- C (carbon) in Fd$\bar{3}$m: PBE+SOC calculated energy gap 4.2 eV; vs measured: band gap = 5.5 eV (diamond, 298 K)
- MgMn$_5$S$_3$Se$_3$ in P3m1, cell parameters taken from MgCd$_5$S$_3$Se$_3$: revPBE calculated energy gap 0.8 eV
- TaTeSe, sheet: DFT (PBE) calculated energy gap 0.0 eV
- Zr$_3$GeO$_8$ in P4/mmm, pressurized to 4.5 GPa: DFT (PBE) calculated energy gap 0.2 eV
- zinc-blende BP in F-43m: GLLB-SC calculated energy gap 1.8 eV; vs measured: band gap = 2.0 eV (adamantine, 300 K)
- AlScTa$_2$O$_8$ in P2: DFT (PBE) calculated energy gap 3.6 eV
- Zn$_4$InScO$_7$ in P6$_3$/mmc, cell parameters taken from Zn$_4$InGaO$_7$: DFT (PBE) calculated energy gap 1.3 eV
- TlCuSnN$_2$ in P$\bar{4}$m2: hybrid DFT (HSE06) calculated energy gap 0.0 eV
- ordered Zr$_{0.5}$Hf$_{0.5}$O$_2$ in P4/mmm, cell parameters taken from ZrTiO$_4$: HSEsol calculated energy gap 5.0 eV
- AgYS2 in R-3m, on the lattice of KYS2: hybrid DFT (HSE06) calculated energy gap 2.5 eV
- LiC in Immm, uniaxial strain ∥ [001]: +3%, transverse dimensions constant: DFT (PBE) calculated energy gap 3.2 eV
- 2H-copper gallium oxide in P6$_3$/mmc, (0001) in-plane biaxial strain of +3%, no out-of-plane cell relaxation: HSEsol calculated energy gap 1.9 eV; vs measured: unstrained CuGaO2 (delafossite): optical gap = 3.6 eV (direct absorption edge)